Simulation summary

orthorhombic Ni3Ta(100) surface, slab thickness = 6.4 Å by GGA-PBE => surface energy σ 2.18 J m⁻²
hexagonal tripotassium antimonide(0001) surface, slab thickness = 5.3 Å by PET-OMat-S (machine-learned potential) => surface energy σ 0.17 J m⁻²
ordered Ga0.5Al0.5Sb(11-20) surface (R3m, No. 160), slab thickness = 4.4 Å by PBE+D3(BJ) (remark: doubtful: it includes the strain energy of another functional's geometry) => surface energy σ 0.59 J m⁻²
HfN2Ta(11-20) surface (P-6m2, No. 187), slab thickness = 9.0 Å by DFT-LDA (remark: doubtful: it includes the strain energy of another functional's geometry) => surface energy σ 3.13 J m⁻²
rhombohedral trinickel carbide(10-10) surface, slab thickness = 5.2 Å by r2SCAN meta-GGA (remark: doubtful: it includes the strain energy of another functional's geometry) => surface energy σ 2.33 J m⁻²
ordered TaAs0.5P0.5(010) surface (Imm2, No. 44), slab thickness = 5.1 Å by r2SCAN meta-GGA (remark: doubtful: it includes the strain energy of another functional's geometry) => surface energy σ 2.78 J m⁻²
NiAl (nickel monoaluminide) (Pmmn, No. 59), (001) surface, slab thickness = 15.3 Å by EAM (force field) => surface energy σ 1.70 J m⁻²
AgTi(100) surface (P4/nmm, No. 129), slab thickness = 7.1 Å by SevenNet-0 (machine-learned potential) => surface energy σ 1.43 J m⁻²
NbAlMo (P3m1), (11-20) surface, 9.0 Å film by PET-MAD-S 1.6 (machine-learned potential) => surface energy σ 2.39 J m⁻²
Ru3Pt (Pm-3m), (111) surface, 6.6 Å film by GGA-PBEsol => surface energy σ 2.52 J m⁻²
AlGaP3Tl(010) surface (Imm2, No. 44), slab thickness = 8.0 Å by r²SCAN+D3(BJ) (remark: doubtful: it includes the strain energy of another functional's geometry) => surface energy σ 0.90 J m⁻²
Al3Ir(11-20) surface (P6_3/mmc, No. 194), slab thickness = 10.7 Å by GGA-PBEsol (remark: doubtful: it includes the strain energy of another functional's geometry) => surface energy σ 1.44 J m⁻²
ordered Mg0.5Zn0.5O(11-20) surface (P3m1, No. 156), slab thickness = 8.2 Å by rigid-ion Morse (force field) => surface energy σ 1.27 J m⁻²
baddeleyite-type hafnium dioxide(010) surface, slab thickness = 10.4 Å by SevenNet-l3i5 (machine-learned potential) => surface energy σ 2.20 J m⁻²
MoNb(100) surface (P2/m, No. 10), slab thickness = 9.3 Å by r2SCAN meta-GGA (remark: doubtful: it includes the strain energy of another functional's geometry) => surface energy σ 2.92 J m⁻²
BiPdSb(001) surface (P-1, No. 2), slab thickness = 12.6 Å by DFT-LDA (remark: doubtful: it includes the strain energy of another functional's geometry) => surface energy σ 0.49 J m⁻²
Al3NiRu(110) surface (I4mm, No. 107), slab thickness = 8.7 Å by r2SCAN meta-GGA (remark: doubtful: it includes the strain energy of another functional's geometry) => surface energy σ 1.75 J m⁻²
RuFeCoSi (F-43m), (110) surface, 8.0 Å film by GGA-PBE (remark: doubtful: it includes the strain energy of another functional's geometry) => surface energy σ 2.14 J m⁻²
SiO2 (silicon(IV) oxide) (Pna2_1, No. 33), (010) surface, slab thickness = 10.6 Å by PET-MAD-S 1.6 (machine-learned potential) => surface energy σ 2.14 J m⁻²; vs observed: SiO2 (amorphous, fused silica): mean surface energy = 0.3 J/m² (approximate, solid-vapour)
umangite (Cu3Se2), (100) surface, slab thickness = 12.5 Å by MACE-MPA-0 (machine-learned potential) => surface energy σ 0.84 J m⁻²
TiW(010) surface (Cmmm, No. 65), slab thickness = 6.8 Å by GGA-PBEsol => surface energy σ 2.71 J m⁻²
TiGeO4 (Cmmm), (010) surface, 12.9 Å film by GGA-PBEsol => surface energy σ 0.92 J m⁻²
C4MoZr3(010) surface (C2/m, No. 12), slab thickness = 8.1 Å by r²SCAN+rVV10 (remark: doubtful: it includes the strain energy of another functional's geometry) => surface energy σ 3.21 J m⁻²
Ge4NbTi(010) surface (Amm2, No. 38), slab thickness = 3.7 Å by r2SCAN meta-GGA (remark: doubtful: it includes the strain energy of another functional's geometry) => surface energy σ 1.56 J m⁻²
PdSe2 (Pa-3), (100) surface, 9.3 Å film by DFT-LDA (remark: doubtful: it includes the strain energy of another functional's geometry) => surface energy σ 0.50 J m⁻²
clinocervantite (antimony(III,V) oxide), (001) surface, slab thickness = 9.1 Å by LAK (remark: doubtful: it includes the strain energy of another functional's geometry) => surface energy σ 1.40 J m⁻²
Nb5V2 (C2/m), (100) surface, 9.3 Å film by PET-OMat-S (machine-learned potential) => surface energy σ 2.06 J m⁻²
B2 W0.5Mo0.5(110) surface (Pm-3m, No. 221), slab thickness = 13.3 Å by PET-MAD-S 1.6 (machine-learned potential) => surface energy σ 3.23 J m⁻²
CsBaI3 (Pnma), (100) surface, 9.1 Å film by PET-OMat-S (machine-learned potential) => surface energy σ 0.08 J m⁻²
GeSiO4 (P21), (001) surface, 14.1 Å film by PET-OMat-S (machine-learned potential) => surface energy σ 1.41 J m⁻²
Fe2Mn(10-10) surface (P-3m1, No. 164), slab thickness = 13.6 Å by GGA-PBEsol => surface energy σ 3.17 J m⁻²
Na6ZnSn2 (C2/m), (010) surface, 11.0 Å film by PBE+D3(BJ) (remark: doubtful: it includes the strain energy of another functional's geometry) => surface energy σ 0.49 J m⁻²